Calculations on the gas-phase dissociation Co(CO)(NO)(thf)⁻ (in loosely held pieces) → Co(CO)(thf) + NO⁻ (thf: tetrahydrofuran) with ωB97M-V//ωB97X-D3(BJ) (remark: not checked against measurements; spin-contaminated) yield a D(0 K) of 2.34 eV.
With ωB97M-V//ωB97X-D3(BJ), we obtain for the gas-phase dissociation Mo(CO)5(NMe3)⁺ → Mo(CO)5⁺ + NMe3 (remark: not checked against measurements; far from the other functionals) a D(0 K) of 2.12 eV.
With ωB97M-V//ωB97X-D3(BJ), we obtain for the gas-phase dissociation Ti(NMe2)3(O2CH)⁺ → Ti(NMe2)3 + O2CH⁺ (rearranged) (remark: not checked against measurements) a D(0 K) of 5.47 eV.
With ωB97M-V//ωB97X-D3(BJ), we obtain for the gas-phase dissociation of SiCl2(NiPr2)⁺ into SiCl2 + rearranged NiPr2⁺ (remark: not checked against measurements) a D(0 K) of 0.35 eV.
With ωB97M-V//ωB97X-D3(BJ), we obtain for the gas-phase dissociation Ti(CH2tBu)Cl3⁻ → Ti(CH2tBu)Cl2⁻ (rearranged) + Cl (remark: not checked against measurements) a D(0 K) of 4.87 eV.
With ωB97M-V//ωB97X-D3(BJ), we obtain for the gas-phase dissociation Mg(EtCp)(NH2)⁻ → Mg(EtCp)⁻ + NH2 (remark: not checked against measurements; the ion is at best metastable) a D(0 K) of 2.41 eV.
Calculations on the gas-phase dissociation NbF5(SMe2)⁺ (in loosely held pieces) → NbF4(SMe2) + F⁺ with ωB97M-V//ωB97X-D3(BJ) (remark: not checked against measurements) yield a D(0 K) of 13.60 eV.
With ωB97M-V//ωB97X-D3(BJ), we obtain for the gas-phase dissociation Mg(NHMe)(NEtMe)⁺ → Mg(NEtMe)⁺ (rearranged) + NHMe (remark: not checked against measurements) a D(0 K) of 2.68 eV.
With ωB97M-V//ωB97X-D3(BJ), we obtain for the gas-phase dissociation AsCl2(hmds)⁻ → AsCl(hmds)⁻ + Cl (hmds: bis(trimethylsilyl)amido) (remark: not checked against measurements) a D(0 K) of 3.28 eV.
With ωB97M-V//ωB97X-D3(BJ), we obtain for the gas-phase dissociation GeH3(hmds)⁻ → GeH2(hmds) + H⁻ (hmds: bis(trimethylsilyl)amido) (remark: not checked against measurements; the ion is at best metastable) a D(0 K) of 2.19 eV.
With ωB97M-V//ωB97X-D3(BJ), we obtain for the gas-phase dissociation CoCp(C2Me2)⁻ → CoCp⁻ + MeC≡CMe (C2Me2: 2-butyne) (remark: not checked against measurements; a structure keeps a stray imaginary mode) a D(0 K) of 1.87 eV.
Calculations on the gas-phase dissociation Sb(NEtMe)2(OH)⁻ → Sb(NEtMe)2⁻ + OH with ωB97M-V//ωB97X-D3(BJ) (remark: not checked against measurements; the ion is at best metastable) yield a D(0 K) of 2.44 eV.
Calculations on the gas-phase dissociation CrO2(OH)(OtBu)⁻ → CrO(OH)(OtBu) + O⁻ with ωB97M-V//ωB97X-D3(BJ) (remark: not checked against measurements; the double hybrid and the other functionals disagree) yield a D(0 K) of 5.38 eV.
With ωB97M-V//ωB97X-D3(BJ), we obtain for the gas-phase dissociation Ti(NEt2)4⁻ → Ti(NEt2)3 + NEt2⁻ (remark: not checked against measurements) a D(0 K) of 3.23 eV.
Calculations on formation of the Mn(CO)4⁻ product ion from gas-phase Mn(SiH3)(CO)4⁻ by SiH3 loss with ωB97M-V//ωB97X-D3(BJ) (remark: not checked against measurements; far from the other functionals) yield a D(0 K) of 3.05 eV.
Calculations on the gas-phase dissociation WHEt5⁻ (rearranged) → WEt5⁻ (rearranged) + H with ωB97M-V//ωB97X-D3(BJ) (remark: not checked against measurements) yield a D(0 K) of 2.38 eV.